DFT results

formula  symmetry  functional  theoretical band gap [eV]  expt.
NbSe2I2  C2/m  HSE06  1.79  -
Ta2Al  Cmmm  PBE  0.00  Ta2Al (P42/mnm): band gap = 0 eV (metallic, no gap)
InReO4  I4_1/a  r²SCAN  2.00  -
Na3Li(SO4)2  P-4  HSE06  6.88  -